{"compound": "Ca2PdPtZn", "space_group": "Imm2", "method": "r²SCAN", "E_form [eV per atom]": -0.8}
{"compound": "Rb3Ta2AsS11", "space_group": "Cc", "method": "r²SCAN", "bandgap (r2SCAN, SOC not included) [eV]": 2.12, "experiment": "optical gap 2.21 eV (powder, electronic absorption spectroscopy)"}
{"compound": "Ti5VSb2", "space_group": "P-4m2", "method": "r²SCAN", "magnetization M [μ_B/atom]": 0.0}
{"compound": "Cu3VSe2S2", "space_group": "Cmm2", "method": "r²SCAN", "pressure coefficient of the band gap dE_g/dP [meV/GPa]": 6.6, "calculated dE_g/d ln V [eV]": -0.28, "calculated derivative of the smallest direct gap with respect to ln V [eV]": -1.02, "hydrostatic bulk modulus [GPa]": 43.3}
{"compound": "SrPd3B", "space_group": "I4mm", "method": "r²SCAN", "interband ε2 averaged over 800–2500 nm": 20}
{"compound": "C20H14CuN10O14S4", "space_group": "P-1", "method": "r²SCAN+rVV10", "average partial charge on copper by Bader partitioning [e]": 1.26, "average partial charge on carbon by Bader partitioning [e]": 0.25, "average partial charge on oxygen by Bader partitioning [e]": -0.58, "average partial charge on nitrogen by Bader partitioning [e]": -0.09, "average partial charge on hydrogen by Bader partitioning [e]": 0.12, "average partial charge on sulfur by Bader partitioning [e]": 0.28}
{"compound": "Gd3Ni6Si2", "space_group": "Im-3m", "method": "r²SCAN", "E_form [eV per atom]": -0.6}
{"compound": "YZr", "space_group": "Cmcm", "method": "r²SCAN", "electric field gradient Vzz at Y [×10²¹ V/m²]": 1.49, "ηQ(Y)": 0.71, "electric field gradient Vzz at Zr [×10²¹ V/m²]": -4.84, "ηQ(Zr)": 0.25, "magnitude of e²qQ/h at the Zr site [MHz]": 20.6, "max. NQR freq. (Zr) [MHz]": 6.10}
{"compound": "TaV2Te6", "space_group": "C2/m", "method": "r²SCAN+rVV10", "elastic modulus c44 [GPa]": 25.1, "elastic modulus c55 [GPa]": 14.4, "elastic modulus c66 [GPa]": 29.8, "elastic modulus c15 [GPa]": 2.4, "elastic modulus c25 [GPa]": 4.1, "elastic modulus c35 [GPa]": 9.1}
{"compound": "BaAgAs", "space_group": "P63/mmc", "method": "r²SCAN + SOC", "spin-orbit-induced spin splitting in the valence band [meV]": 0.00, "valence-band spin-splitting coefficient α [eV Å]": 0.00, "conduction-electron spin splitting [meV]": 0.00, "conduction-band spin-splitting coefficient α [eV Å]": 0.00}
{"compound": "CeNi4Si", "space_group": "Cmmm", "method": "r²SCAN", "average atomic basin volume of cerium from Bader analysis [Å3]": 17.9, "average atomic basin volume of nickel from Bader analysis [Å3]": 12.5, "average atomic basin volume of silicon from Bader analysis [Å3]": 13.3}
{"compound": "Rb3PaSn2S6", "space_group": "C2/m", "method": "r²SCAN+rVV10 shifted to the HSE06 gap", "n(0)": 2.45, "electronic part of the relative permittivity (εel)": 6.02, "optical constant n at 589 nm": 2.66, "long-wavelength refractive-index anisotropy": 0.309, "birefringence value (Δn) at λ = 589 nm": 0.434, "direct absorption onset at α = 1 μm⁻¹ [eV]": 2.62}
{"compound": "RbMg2Zn2P3", "space_group": "R-3m", "method": "r²SCAN", "E_form [eV per atom]": -0.6}
{"compound": "C10H18N2NiO8", "space_group": "P21/c", "method": "r²SCAN+rVV10", "valence band effective density of states Nv at 300 K [cm⁻³]": 9.4e+19, "ΔE to next VB (same spin) [eV]": 0.06, "magnitude of the VBM offset between spin channels [eV]": 0.32}
{"compound": "GaSCl", "space_group": "Pmn21", "method": "r²SCAN+rVV10 shifted to the HSE06 gap", "direct absorption onset at α = 1 μm⁻¹ [eV]": 4.45, "calculated absorption onset energy minus bandgap [eV]": 0.05, "direct absorption onset at α = 10 μm⁻¹ [eV]": 4.90, "optical absorption coefficient for vertical transitions at a wavelength of 589 nm [per μm]": 0.00, "ideal PCE at 0.5 μm absorber thickness (direct transitions only) [%]": 0.0}
{"compound": "Cs2LiAmAt6", "space_group": "Fm-3m", "method": "r²SCAN+rVV10", "unsigned on-site spin magnetic moment (Am, w/ SOC) [μB]": 6.06}
{"compound": "SrAgF4", "space_group": "C2/m", "method": "r²SCAN", "θCW [K]": -0.31}
{"compound": "AgNbO3", "space_group": "R-3", "method": "r²SCAN", "Nb–O nearest-neighbor distance [angstrom]": 1.90, "Ag–O nearest-neighbor distance [angstrom]": 2.40}
{"compound": "C20H12Cl4N2O2", "space_group": "P-1", "method": "r²SCAN+rVV10", "hole eff. mass (7° from [10−1]) [m_e]": 2.3, "hole eff. mass (13° from [110]) [m_e]": 21, "hole eff. mass (16° from [1−11]) [m_e]": 37}
{"compound": "CoPd", "space_group": "Pmma", "method": "r²SCAN", "imaginary part of the interband dielectric function at 0.5 eV": 45, "imaginary part of the interband dielectric function at 0.75 eV": 41, "imaginary part of the interband dielectric function at 1 eV": 44, "imaginary part of the interband dielectric function at 1.25 eV": 33, "imaginary part of the interband dielectric function at 1.5 eV": 28, "imaginary part of the interband dielectric function at 2 eV": 24}
{"compound": "Ti6CoGa2", "space_group": "P-62m", "method": "r²SCAN", "average partial charge on titanium by Bader partitioning [e]": 0.96, "average partial charge on cobalt by Bader partitioning [e]": -2.30, "average partial charge on gallium by Bader partitioning [e]": -1.73}
{"compound": "CaHf4Pd5", "space_group": "P4/mmm", "method": "r²SCAN", "number of electrons in occupied 5d states per Hf atom": 2.9, "hafnium 5d band centre (filled states only, Fermi level at zero) [eV]": -2.81, "number of electrons in occupied 4d states per Pd atom": 9.2, "palladium 4d band centre (filled states only, Fermi level at zero) [eV]": -3.92}
{"compound": "CH3LiO3", "space_group": "Pna21", "method": "r²SCAN+rVV10", "hole effective mass along [001] [m_e]": 6.8, "a-axis hole mass mh,a [m_e]": 14, "hole effective mass along the b axis [m_e]": 20}
{"compound": "C8H4F3NO3", "space_group": "Pnma", "method": "r²SCAN+rVV10", "E_above_hull [meV atom⁻¹]": 431, "cohesive energy [eV per atom]": 5.07, "crystal density [g/cm³]": 1.85}